- LaInS3 (Pnma): r2SCAN formation energy per atom -1.66 eV per atom
- FeMn2Sn (F-43m, No. 216): TM formation energy per atom 0.07 eV per atom